r²SCAN predicts that a dilute Pb solute in L12 Cu3Al (space group Pm-3m) has a heat of solution of Pb on Al's site of 1.69 eV, a heat of solution of Pb on Al's site at saturation of 1.69 eV, a change of volume by one atom of Pb on Al's site of 11.7 Å³ and a binding energy of Pb on Al's site with a vacancy of 0.43 eV.
a learned potential, harmonic, on a structure that the potential relaxed and DFT didn't gives Sr5Mg8Hg4SnAs12 (space group C2/m) (element: Sn) a lowest optical phonon at Γ (negative if imaginary) by a learned potential of -9 cm⁻¹, a highest phonon at Γ without the LO shift by a learned potential of 293 cm⁻¹, a lowest phonon among the waves that double the cell (negative if imaginary) by a learned potential of -10 cm⁻¹, a most imaginary phonon (negative, or 0 if there is none) by a learned potential of -10 cm⁻¹ and a top of the phonon spectrum by a learned potential of 304 cm⁻¹.